DFT results

Task: estimate the r2SCAN result for Ni6As5Te3 (space group P-3m1).
Answer: formation energy -0.2 eV/atom

Q: What does r2SCAN+rVV10 give for HgZn4BeTe6 (space group C222)?
A: The density is 6.10 g/cm³ and the cohesive energy is 2.65 eV/atom.

Q: What does r2SCAN+U give for LuBi3O6 (space group P1)?
A: The magnetic moment is 0.0 μB/atom.

Task: estimate the optB86b-vdW result for Ga6SbIO14F2 (space group C2/m).
Answer: magnetic moment 0.0 μB/atom

Q: What does r2SCAN give for TlSe-type TlInS2 (space group I4/mcm)?
A: The bulk modulus is 28 GPa.

Task: estimate the r2SCAN result for Co2IrPt (space group Pmma).
Answer: formation energy 0.0 eV/atom

Task: estimate the PBEsol result for the (01-11) surface of LiCuAl (space group P3m1).
Answer: surface energy 1.1 J/m2

Task: estimate the r2SCAN result for the (21-30) surface of ScHf (space group P-6m2).
Answer: surface energy 1.7 J/m2